DFT results

MS2 gives hexagonal SrCuSb (P63/mmc) a near-Fermi-level density of states (DOS, window half-width ≈ 0.2 eV) of 0.078 states/eV per atom.
DFT-PBE gives hexagonal ordered W0.5Mo0.5OS (P-6m2) a near-Fermi-level density of states (DOS, window half-width ≈ 0.2 eV) of 0.113 states/eV per atom.